Crystal	System	Functional	Remark	Result
InGaZnO₄ (amorphous)	Ga atom (neighbours O at 1.82, 1.85, 1.86 and 1.88 Å; nearest metal Ga at 2.85 Å; 4.36 Å from the defect) at an O vacancy (charge +1; the missing O was bonded to 1 In, 1 Ga and 1 Zn; nearest metals Ga at 1.8 Å, In at 2.1 Å, Zn at 2.7 Å, Zn at 3.0 Å and Ga at 3.4 Å)	r2SCAN meta-GGA	not checked against measurements; a learned potential made the glass; this method's Ga and In couplings were 30 to 70% too small in two measured radicals; the isotropic part lacks core polarization; this form is never the stable one in HSE06	a_iso for ⁶⁹Ga 83.4 MHz; smallest-magnitude principal value of the ⁶⁹Ga hyperfine tensor 79.4 MHz; principal ⁶⁹Ga HFCC (middle in magnitude) 80.2 MHz; gallium-69 principal hyperfine parameter A of largest magnitude 90.8 MHz
Ga₂O₃ (amorphous)	Ga atom (neighbours O at 1.86, 1.86, 1.97 and 2.01 Å; nearest metal Ga at 2.66 Å; 1.8 Å from the defect) at an O vacancy holding one H (charge 0; as H on metal; the missing O was bonded to 3 Ga; nearest metals Ga at 1.2 Å, Ga at 1.8 Å, Ga at 2.5 Å, Ga at 3.1 Å and Ga at 3.2 Å)	LAK on r2SCAN geometries	not checked against measurements; a learned potential made the glass; the isotropic part lacks core polarization; this form is never the stable one in HSE06	a_iso for ⁶⁹Ga 352 MHz; smallest-magnitude principal value of the ⁶⁹Ga hyperfine tensor 318 MHz; principal ⁶⁹Ga HFCC (middle in magnitude) 324 MHz; gallium-69 principal hyperfine parameter A of largest magnitude 414 MHz
amorphous indium gallium oxide with an atomic In:Ga ratio of 3:1	Ga atom (neighbours O at 1.82, 1.84 and 1.84 Å; nearest metal Ga at 2.90 Å; 1.74 Å from the defect) with the most spin in its sphere at an O vacancy (charge +1; the missing O was bonded to 1 In and 2 Ga; nearest metals Ga at 1.7 Å, In at 2.1 Å, Ga at 2.1 Å, Ga at 3.2 Å and In at 3.2 Å)	HSE06 on r2SCAN geometries	not checked against measurements; a learned potential made the glass; this method's Ga and In couplings were 30 to 70% too small in two measured radicals; the isotropic part lacks core polarization; this form is never the stable one in HSE06	a_iso for ⁶⁹Ga 1474 MHz; smallest-magnitude principal value of the ⁶⁹Ga hyperfine tensor 1405 MHz; principal ⁶⁹Ga HFCC (middle in magnitude) 1406 MHz; gallium-69 principal hyperfine parameter A of largest magnitude 1612 MHz
amorphous gallium zinc oxide with an atomic Ga:Zn ratio of 1:5	Ga atom (neighbours O at 1.85, 1.85 and 1.89 Å; nearest metal Zn at 2.61 Å; 2.51 Å from the defect) with the most spin in its sphere at an O vacancy holding one H (charge 0; as H on metal; the missing O was bonded to 2 Ga and 1 Zn; nearest metals Ga at 1.9 Å, Ga at 2.0 Å, Ga at 2.5 Å, Zn at 2.5 Å and Zn at 3.1 Å)	HSE06 on r2SCAN geometries	not checked against measurements; a learned potential made the glass; this method's Ga and In couplings were 30 to 70% too small in two measured radicals; the isotropic part lacks core polarization; this form is never the stable one in HSE06	a_iso for ⁶⁹Ga 1864 MHz; smallest-magnitude principal value of the ⁶⁹Ga hyperfine tensor 1788 MHz; principal ⁶⁹Ga HFCC (middle in magnitude) 1792 MHz; gallium-69 principal hyperfine parameter A of largest magnitude 2011 MHz
amorphous In-Ga-Zn oxide (In:Ga:Zn = 1:3:6)	Ga atom (neighbours O at 1.80, 1.83, 1.86 and 1.93 Å; nearest metal Zn at 3.02 Å; 3.93 Å from the defect) at an O vacancy (charge +1; the missing O was bonded to 1 Ga and 3 Zn; nearest metals Zn at 1.7 Å, Zn at 1.7 Å, Zn at 2.5 Å, Ga at 2.8 Å and Zn at 3.1 Å)	r2SCAN meta-GGA	not checked against measurements; a learned potential made the glass; this method's Ga and In couplings were 30 to 70% too small in two measured radicals; the isotropic part lacks core polarization; this form is never the stable one in HSE06	a_iso for ⁶⁹Ga 47.6 MHz; smallest-magnitude principal value of the ⁶⁹Ga hyperfine tensor 46.2 MHz; principal ⁶⁹Ga HFCC (middle in magnitude) 46.4 MHz; gallium-69 principal hyperfine parameter A of largest magnitude 50.3 MHz
amorphous Ga-Zn oxide (Ga:Zn = 5:1)	Ga atom (neighbours O at 1.80, 1.88 and 1.88 Å; nearest metal Ga at 2.67 Å; 1.84 Å from the defect) with the most spin in its sphere at an O vacancy holding one H (charge 0; as H on metal; the missing O was bonded to 3 Ga; nearest metals Ga at 1.5 Å, Ga at 1.8 Å, Ga at 2.1 Å, Ga at 3.2 Å and Ga at 3.7 Å)	HSE06 on r2SCAN geometries	not checked against measurements; a learned potential made the glass; this method's Ga and In couplings were 30 to 70% too small in two measured radicals; the isotropic part lacks core polarization; this form is never the stable one in HSE06	a_iso for ⁶⁹Ga 1627 MHz; smallest-magnitude principal value of the ⁶⁹Ga hyperfine tensor 1554 MHz; principal ⁶⁹Ga HFCC (middle in magnitude) 1555 MHz; gallium-69 principal hyperfine parameter A of largest magnitude 1773 MHz
amorphous mixed oxide of indium, gallium and zinc in the atomic proportions 1:2:1	Ga atom (neighbours O at 1.83, 1.84, 1.89 and 1.92 Å; nearest metal Ga at 2.73 Å; 2.02 Å from the defect) at an O vacancy (charge +1; the missing O was bonded to 1 In and 2 Ga; nearest metals In at 1.7 Å, Ga at 2.0 Å, Ga at 2.0 Å, Ga at 3.6 Å and Ga at 3.8 Å)	HSE06 on r2SCAN geometries	not checked against measurements; a learned potential made the glass; this method's Ga and In couplings were 30 to 70% too small in two measured radicals; the isotropic part lacks core polarization; this form is never the stable one in HSE06	a_iso for ⁶⁹Ga 50.7 MHz; smallest-magnitude principal value of the ⁶⁹Ga hyperfine tensor 42.2 MHz; principal ⁶⁹Ga HFCC (middle in magnitude) 44.6 MHz; gallium-69 principal hyperfine parameter A of largest magnitude 65.3 MHz
amorphous indium gallium oxide with an atomic In:Ga ratio of 1:5	Ga atom (neighbours O at 1.87, 1.88 and 1.88 Å; nearest metal Ga at 3.12 Å; 1.55 Å from the defect) with the most spin in its sphere at an O vacancy (charge +1; the missing O was bonded to 3 Ga; nearest metals Ga at 1.5 Å, Ga at 2.4 Å, Ga at 2.7 Å, Ga at 2.8 Å and Ga at 3.1 Å)	r2SCAN meta-GGA	not checked against measurements; a learned potential made the glass; it may ionize in a larger cell; this method's Ga and In couplings were 30 to 70% too small in two measured radicals; the isotropic part lacks core polarization; this form is never the stable one in HSE06	a_iso for ⁶⁹Ga 3420 MHz; smallest-magnitude principal value of the ⁶⁹Ga hyperfine tensor 3360 MHz; principal ⁶⁹Ga HFCC (middle in magnitude) 3361 MHz; gallium-69 principal hyperfine parameter A of largest magnitude 3540 MHz
amorphous mixed oxide of indium, gallium and zinc in the atomic proportions 2:1:2	Ga atom (neighbours O at 1.81, 1.85, 1.90 and 1.93 Å; nearest metal Zn at 3.09 Å; 4.44 Å from the defect) at an O vacancy (charge +1; the missing O was bonded to 2 Ga and 1 Zn; nearest metals Ga at 1.6 Å, Zn at 2.2 Å, Ga at 2.7 Å, Zn at 2.9 Å and Ga at 3.4 Å)	r2SCAN meta-GGA	not checked against measurements; a learned potential made the glass; this method's Ga and In couplings were 30 to 70% too small in two measured radicals; the isotropic part lacks core polarization; this form is never the stable one in HSE06	a_iso for ⁶⁹Ga 88.3 MHz; smallest-magnitude principal value of the ⁶⁹Ga hyperfine tensor 84.7 MHz; principal ⁶⁹Ga HFCC (middle in magnitude) 85.6 MHz; gallium-69 principal hyperfine parameter A of largest magnitude 94.6 MHz
amorphous mixed oxide of indium, gallium and zinc in the atomic proportions 1:4:1	Ga atom (neighbours O at 1.87, 1.89 and 1.90 Å; nearest metal Ga at 3.06 Å; 1.75 Å from the defect) with the most spin in its sphere at an O vacancy (charge +1; the missing O was bonded to 1 In and 2 Ga; nearest metals Ga at 1.8 Å, Ga at 2.0 Å, In at 3.1 Å, Ga at 3.2 Å and Zn at 3.3 Å)	r2SCAN meta-GGA	not checked against measurements; a learned potential made the glass; this method's Ga and In couplings were 30 to 70% too small in two measured radicals; the isotropic part lacks core polarization; this form is never the stable one in HSE06	a_iso for ⁶⁹Ga 2760 MHz; smallest-magnitude principal value of the ⁶⁹Ga hyperfine tensor 2688 MHz; principal ⁶⁹Ga HFCC (middle in magnitude) 2691 MHz; gallium-69 principal hyperfine parameter A of largest magnitude 2899 MHz
amorphous Ga-Zn oxide (Ga:Zn = 2:1)	Ga atom (neighbours O at 1.88, 1.93 and 1.97 Å; H at 1.84 Å; nearest metal Ga at 2.93 Å; 1.84 Å from the defect) with the most spin in its sphere at an O vacancy holding one H (charge 0; as H on metal; the missing O was bonded to 2 Ga and 2 Zn; nearest metals Ga at 1.9 Å, Zn at 2.1 Å, Ga at 2.1 Å, Zn at 3.2 Å and Ga at 3.2 Å)	HSE06 on r2SCAN geometries	not checked against measurements; a learned potential made the glass; this method's Ga and In couplings were 30 to 70% too small in two measured radicals; the isotropic part lacks core polarization; this form is never the stable one in HSE06	a_iso for ⁶⁹Ga 2386 MHz; smallest-magnitude principal value of the ⁶⁹Ga hyperfine tensor 2315 MHz; principal ⁶⁹Ga HFCC (middle in magnitude) 2320 MHz; gallium-69 principal hyperfine parameter A of largest magnitude 2523 MHz
amorphous indium gallium oxide with an atomic In:Ga ratio of 1:1	Ga atom (neighbours O at 1.83, 1.84 and 1.87 Å; H at 1.98 Å; nearest metal Ga at 2.92 Å; 1.98 Å from the defect) with the most spin in its sphere at an O vacancy holding two H (charge +1; as H2; the missing O was bonded to 3 Ga; nearest metals Ga at 1.8 Å, Ga at 2.2 Å, Ga at 2.3 Å, Ga at 3.3 Å and In at 3.4 Å)	LAK on r2SCAN geometries	not checked against measurements; a learned potential made the glass; it may ionize in a larger cell; the isotropic part lacks core polarization; this form is never the stable one in HSE06	a_iso for ⁶⁹Ga 1315 MHz; smallest-magnitude principal value of the ⁶⁹Ga hyperfine tensor 1260 MHz; principal ⁶⁹Ga HFCC (middle in magnitude) 1262 MHz; gallium-69 principal hyperfine parameter A of largest magnitude 1422 MHz
amorphous mixed oxide of indium, gallium and zinc in the atomic proportions 2:2:1	Ga atom (neighbours O at 1.80, 1.91, 2.02, 2.03 and 2.04 Å; nearest metal Ga at 2.82 Å; 3.0 Å from the defect) at interstitial H (charge 0; as H on metal; nearest metals Zn at 2.0 Å, Zn at 2.1 Å, Ga at 2.8 Å, Zn at 2.9 Å and Ga at 3.0 Å)	LAK on r2SCAN geometries	a learned potential made the glass; the isotropic part lacks core polarization; this form is never the stable one in HSE06	a_iso for ⁶⁹Ga -32.5 MHz; smallest-magnitude principal value of the ⁶⁹Ga hyperfine tensor -30.9 MHz; principal ⁶⁹Ga HFCC (middle in magnitude) -33.0 MHz; gallium-69 principal hyperfine parameter A of largest magnitude -33.5 MHz
amorphous mixed oxide of indium, gallium and zinc in the atomic proportions 3:1:2	metal with the most spin at an O vacancy (charge +1)	HSE06 on r2SCAN geometries	not checked against measurements; a learned potential made the glass; this method's Ga and In couplings were 30 to 70% too small in two measured radicals; the isotropic part lacks core polarization; such forms are almost never the stable ones; some sites may ionize in a larger cell; some sites aren't minima in HSE06	isotropic ⁶⁹Ga hyperfine coupling (mean over 6 sites where that is Ga) 1413 MHz; isotropic ⁶⁹Ga hyperfine coupling (lowest of 6 sites where that is Ga) 541 MHz; isotropic ⁶⁹Ga hyperfine coupling (highest of 6 sites where that is Ga) 2676 MHz; scatter (1σ) of the isotropic ⁶⁹Ga hyperfine coupling (over 6 sites where that is Ga) 738 MHz
amorphous mixed oxide of indium, gallium and zinc in the atomic proportions 2:3:1	Ga atom (neighbours O at 1.85, 1.86, 1.89 and 2.07 Å; H at 1.84 Å; nearest metal Zn at 2.94 Å; 1.84 Å from the defect) at an O vacancy holding one H (charge 0; as H on metal; the missing O was bonded to 1 In and 2 Ga; nearest metals In at 1.8 Å, Ga at 1.9 Å, Ga at 2.4 Å, Zn at 2.8 Å and In at 3.0 Å)	r2SCAN meta-GGA	not checked against measurements; a learned potential made the glass; this method's Ga and In couplings were 30 to 70% too small in two measured radicals; the isotropic part lacks core polarization; this form is never the stable one in HSE06	a_iso for ⁶⁹Ga 179 MHz; smallest-magnitude principal value of the ⁶⁹Ga hyperfine tensor 159 MHz; principal ⁶⁹Ga HFCC (middle in magnitude) 165 MHz; gallium-69 principal hyperfine parameter A of largest magnitude 212 MHz
amorphous mixed oxide of indium, gallium and zinc in the atomic proportions 1:3:2	Ga atom (neighbours O at 1.82, 1.84, 1.84 and 1.86 Å; nearest metal Zn at 2.99 Å; 4.45 Å from the defect) at an O vacancy (charge +1; the missing O was bonded to 2 Ga and 2 Zn; nearest metals Zn at 1.4 Å, Ga at 1.8 Å, Zn at 2.3 Å, Ga at 2.3 Å and Ga at 3.4 Å)	LAK on r2SCAN geometries	not checked against measurements; a learned potential made the glass; the isotropic part lacks core polarization; this form is never the stable one in HSE06	a_iso for ⁶⁹Ga 47.7 MHz; smallest-magnitude principal value of the ⁶⁹Ga hyperfine tensor 45.4 MHz; principal ⁶⁹Ga HFCC (middle in magnitude) 45.6 MHz; gallium-69 principal hyperfine parameter A of largest magnitude 52.3 MHz
amorphous mixed oxide of indium, gallium and zinc in the atomic proportions 1:1:4	Ga atom (neighbours O at 1.82, 1.84 and 1.92 Å; nearest metal Zn at 2.62 Å; 2.21 Å from the defect) with the most spin in its sphere at an O vacancy holding one H (charge 0; as H on metal; the missing O was bonded to 2 Ga and 2 Zn; nearest metals Zn at 1.4 Å, Ga at 1.9 Å, Ga at 2.3 Å, Zn at 2.6 Å and Zn at 3.0 Å)	HSE06 on r2SCAN geometries	not checked against measurements; a learned potential made the glass; this method's Ga and In couplings were 30 to 70% too small in two measured radicals; the isotropic part lacks core polarization; this form is never the stable one in HSE06	a_iso for ⁶⁹Ga 1277 MHz; smallest-magnitude principal value of the ⁶⁹Ga hyperfine tensor 1213 MHz; principal ⁶⁹Ga HFCC (middle in magnitude) 1216 MHz; gallium-69 principal hyperfine parameter A of largest magnitude 1402 MHz
amorphous In-Ga-Zn oxide (In:Ga:Zn = 4:1:1)	Ga atom (neighbours O at 1.80, 1.86 and 1.87 Å; nearest metal Zn at 3.00 Å; 2.33 Å from the defect) with the most spin in its sphere at an O vacancy holding one H (charge 0; as H on metal; the missing O was bonded to 2 In, 1 Ga and 1 Zn; nearest metals Zn at 2.0 Å, In at 2.3 Å, In at 2.3 Å, Ga at 2.3 Å and Ga at 3.3 Å)	r2SCAN meta-GGA	not checked against measurements; a learned potential made the glass; it may ionize in a larger cell; this method's Ga and In couplings were 30 to 70% too small in two measured radicals; the isotropic part lacks core polarization; this form is never the stable one in HSE06	a_iso for ⁶⁹Ga 964 MHz; smallest-magnitude principal value of the ⁶⁹Ga hyperfine tensor 917 MHz; principal ⁶⁹Ga HFCC (middle in magnitude) 922 MHz; gallium-69 principal hyperfine parameter A of largest magnitude 1052 MHz
amorphous gallium zinc oxide with an atomic Ga:Zn ratio of 1:1	Ga atom (neighbours O at 1.80, 1.84 and 1.86 Å; nearest metal Zn at 2.84 Å; 2.02 Å from the defect) with the most spin in its sphere at an O vacancy (charge +1; the missing O was bonded to 2 Ga and 2 Zn; nearest metals Zn at 1.9 Å, Ga at 2.0 Å, Ga at 2.5 Å, Zn at 2.6 Å and Zn at 3.1 Å)	HSE06 on r2SCAN geometries	not checked against measurements; a learned potential made the glass; this method's Ga and In couplings were 30 to 70% too small in two measured radicals; the isotropic part lacks core polarization; this form is never the stable one in HSE06	a_iso for ⁶⁹Ga 836 MHz; smallest-magnitude principal value of the ⁶⁹Ga hyperfine tensor 780 MHz; principal ⁶⁹Ga HFCC (middle in magnitude) 787 MHz; gallium-69 principal hyperfine parameter A of largest magnitude 942 MHz
amorphous gallium zinc oxide with an atomic Ga:Zn ratio of 1:2	Ga atom (neighbours O at 1.79, 1.83 and 1.84 Å; nearest metal Ga at 2.88 Å; 1.75 Å from the defect) at an O vacancy (charge +1; the missing O was bonded to 2 Ga and 1 Zn; nearest metals Ga at 1.7 Å, Ga at 1.7 Å, Zn at 2.2 Å, Zn at 2.7 Å and Zn at 3.6 Å)	r2SCAN meta-GGA	not checked against measurements; a learned potential made the glass; this method's Ga and In couplings were 30 to 70% too small in two measured radicals; the isotropic part lacks core polarization; this form is never the stable one in HSE06	a_iso for ⁶⁹Ga 345 MHz; smallest-magnitude principal value of the ⁶⁹Ga hyperfine tensor 301 MHz; principal ⁶⁹Ga HFCC (middle in magnitude) 302 MHz; gallium-69 principal hyperfine parameter A of largest magnitude 433 MHz
amorphous indium gallium oxide with an atomic In:Ga ratio of 1:2	Ga atom (neighbours O at 1.85, 1.86 and 1.89 Å; nearest metal Ga at 2.99 Å; 1.91 Å from the defect) with the most spin in its sphere at an O vacancy (charge +1; the missing O was bonded to 3 Ga; nearest metals Ga at 1.9 Å, Ga at 2.0 Å, Ga at 2.5 Å, In at 3.2 Å and Ga at 3.3 Å)	HSE06 on r2SCAN geometries	not checked against measurements; a learned potential made the glass; it may ionize in a larger cell; this method's Ga and In couplings were 30 to 70% too small in two measured radicals; the isotropic part lacks core polarization; this form is never the stable one in HSE06	a_iso for ⁶⁹Ga 2835 MHz; smallest-magnitude principal value of the ⁶⁹Ga hyperfine tensor 2764 MHz; principal ⁶⁹Ga HFCC (middle in magnitude) 2765 MHz; gallium-69 principal hyperfine parameter A of largest magnitude 2976 MHz